Simulation summary

According to DD-PBE0, C10H10Cl4N2Pt [C2/m] (at 3 GPa) has a calculated bandgap of 2.90 eV.
At the PBEsol+DMFT level, AlB2-type TiB$_2$ [P6/mmm] (uniaxial strain ∥ [11$\bar{2}$0]: +3.6%) shows a largest long-lived d-shell local moment in the paramagnetic state of 0.053 μB, a maximum equal-time d-shell moment of 1.553 μB and a quasiparticle mass enhancement of 1.087.
At the LDA level, TiCuGa2 [Cmcm] (remark: doubtful: it includes the strain energy of another functional's geometry) shows a heat of formation of -0.31 eV atom⁻¹.
According to r²SCAN, HfTiGe [P-62m] (-1% uniaxial strain along [11-20]) has an average Poisson strain of 0.290 %.
According to LDA, Pb1 Sn1 Ti4 [P$\bar{6}$m2] (in the Ti$_4$GaSn lattice) has a calculated bandgap of 0.00 eV.
According to HSE06, Nb2 Ti3 V2 [C2/m] has an average volume per atom of 16.2 Å³ per atom.
At the r²SCAN level, fluorite-type SnO$_2$ [Fm$\bar{3}$m] shows an incompressibility of 227 GPa. In the lab, SnO2 (P42/mnm) shows a bulk modulus of 205 GPa.
At the RPA@r2SCAN level, Cu2 Sc1 Zn1 [P4/mmm] (ordered P4/mmm structure with 67% unlike-atom pairs) shows an E − E(Fm$\bar{3}$m ordering) of 139.9 meV per atom.
At the PBEsol+D3(BJ) level, Ca2 Hg1 I2 O2 [C2/m] shows a heat of formation of -2.01 eV atom⁻¹.
At the HSE12s level, Ba2 Mo1 O6 Sr1 [Fm$\bar{3}$m] shows a calculated bandgap of 3.74 eV.
According to HSE06, Ga1 Hg3 Sr4 [Pmm2] has a Debye temperature Θ$_D$ from the average sound velocity of 142.7 K.
At the vdW-DF2 level, F6 Ti1 Zn1 [Fm$\bar{3}$m] shows a calculated smallest direct gap of 4.229 eV.
At the r²SCAN level, S4 Sn1 Ti1 [P$\bar{4}$m2] shows a unit-cell parameter a of 7.158 Å, a lattice constant c of 10.22 Å, a volumetric mass density of 3.739 g cm⁻³ and a mean nearest-neighbour (NN) spacing of 2.458 Å.
At the r²SCAN level, La4Ti3O12 [R-3] (-2% biaxial strain in the (11-20) plane) shows a harmonic mean of the directional hole effective masses of 1.213 m₀, an energy difference ΔE with respect to the unstrained lattice of 10.23 meV per atom and a mean in-plane stress (negative in compression) of -6.566 GPa.
According to r²SCAN, rock-salt InP ((001) biaxial strain, ε = -1.5%) has a volumetric mass density of 5.959 g cm⁻³, a mean nearest-neighbour (NN) spacing of 2.707 Å, a shortest center-to-vertex distance in the P coordination polyhedron of 2.707 Å, a longest P–X distance (X = first-shell neighbor) of 2.772 Å and an out-of-plane strain ε$_⊥$ for the (001) orientation of 0.872 %. Experimentally, unstrained InP (F-43m) has a density of 4.787 g/cm³ (300 K).
At the r²SCAN level, Bi1 Pb2 Se6 Ti1 [R$\bar{3}$] ((0001) biaxial strain, ε = -3%) shows an average DOS within approximately ±0.2 eV of the Fermi level of 0.432 states/eV per atom, an energy difference ΔE with respect to the unstrained lattice of 7.440 meV per atom and a mean in-plane stress (negative in compression) of -1.379 GPa.